Calculations on TaNi2Cu (space group I4/mmm) with DFT-r2SCAN yield an energy of formation of -0.19 eV/atom.
Calculations on rhombohedral lanthanum gallate (space group R-3c) (-2% uniaxial strain along [0001]) with DFT-PBEsol yield an energy relative to the unstrained cell of 4.080 meV/atom and a uniaxial stress, positive in tension of -5.410 GPa.
Calculations on Ge2STe (space group Cm) (+0.5% biaxial strain in the (001) plane) with DFT-PBEsol yield an energy relative to the unstrained cell of 0.254 meV/atom and a mean in-plane stress, positive in tension of 0.361 GPa.
Calculations on infinite-layer CaCuO2 (+2% uniaxial strain along [100], other dimensions held) with SevenNet-0 (machine-learned potential) yield an energy relative to the unstrained cell of 3.767 meV/atom and a uniaxial stress, positive in tension of 4.887 GPa.
With DFT-r2SCAN, we obtain for Sc3InN4 (space group Cmmm) (+4.5% biaxial strain in the (001) plane) a volume of 12.6 Å³/atom.
With DFT-r2SCAN, we obtain for MgZn6Se5Te2 (space group R3m) a lattice constant a of 4.121 Å, a lattice constant c of 71.12 Å, a density of 5.080 g/cm³ and a mean distance to the nearest neighbour of 2.498 Å.
With r2SCAN+D3(BJ), we obtain for HfNb3S8 (space group C2/m) a volume of 20.0 Å³/atom.
Calculations on Ge2Sn3 (space group R3m) with DFT-r2SCAN (remark: without LO-TO splitting) yield a top optical phonon of 228 cm-1.
Calculations on Au2GeS3 (space group Cc) with vdW-DF-cx (remark: doubtful: the gap is so narrow that the bands may be inverted) yield a hole mass (harmonic mean over directions) of 0.377 m_e.
With DFT-HSE06, we obtain for cubic zinc(II) sulfide a theoretical band gap of 3.40 eV. Experimentally, it has a band gap of 3.54 eV (β, 300 K).
Calculations on ScNaTe2 (space group R3m) with DFT-HSE06 yield a theoretical smallest direct gap of 2.109 eV.
With PET-OMat-S (machine-learned potential), we obtain for CuCo3Pt2 (space group P2/m) a volume of 12.9 Å³/atom.
With DFT-PBEsol, we obtain for MgSn2Zn2O5 (space group R3m) (remark: without LO-TO splitting) a top optical phonon of 543 cm-1.
Calculations on TiNbMn2 (space group P4/mmm) with DFT-r2SCAN (remark: without LO-TO splitting) yield a top optical phonon of 298 cm-1.
With DFT-PBEsol, we obtain for Sc4N2O3 (space group C2/m) (remark: without LO-TO splitting) a top optical phonon of 759 cm-1.
With vdW-DF-cx, we obtain for BaLaS2F (space group P4/nmm) an energy of formation of -2.96 eV/atom.
Calculations on CoPSe (cobalt phosphoselenide) (space group P213) with optPBE-vdW yield an energy of formation of -0.42 eV/atom.
With DFT-r2SCAN, we obtain for Ta3B2 (space group P4/mbm) (remark: doubtful: it includes the strain energy of another functional's geometry) an energy of formation of -0.72 eV/atom.
Calculations on Hf2MoPd (space group Fm-3m) with SCAN yield a density of states within about 0.2 eV of the Fermi level of 0.362 states/eV per atom and a mean Fermi velocity of 4.460 10⁵ m/s.
With DFT-HSE06, we obtain for Hg5S3SeTe (space group R3m) (remark: doubtful: it includes the strain energy of another functional's geometry) an energy of formation of -0.22 eV/atom.
With DFT-PBEsol, we obtain for InAl2PAs2 (space group P3m1) (+1% uniaxial strain along [0001]) an energy relative to the unstrained cell of 0.866 meV/atom and a uniaxial stress, positive in tension of 1.186 GPa.
With DFT-HSE06, we obtain for LaTi2MgC (space group P4/mmm) an elastic constant C44 of 36.55 GPa, a Poisson's ratio (Hill average) of 0.276, a longitudinal speed of sound in a polycrystal of 5.904 km/s, a transverse speed of sound in a polycrystal of 3.286 km/s and an elastic Debye temperature of 404.9 K.
Calculations on Ti2FeIr2PdAl2 (space group P-4m2) (+1% biaxial strain in the (001) plane) with HSE12s (remark: doubtful) yield a volume of 14.2 Å³/atom.
With rVV10, we obtain for SnPtS2TeSe (space group C2/m) (+2.4% uniaxial strain along [010]) a volume of 24.6 Å³/atom.